Computed values

According to HSE06 on r2SCAN geometries, an In atom (bonded to 6 O at 2.06 to 2.34 Å) in underdense amorphous InGaZnO₄ of density 5.24 g/cm³ (undefected host, quenched structure no. 3) (remark: such values missed their lab check, which had only other elements; a learned potential made the glass; the sign means little, as η is near 1) has a ¹¹⁵In NQCC (C_Q) of 249 MHz.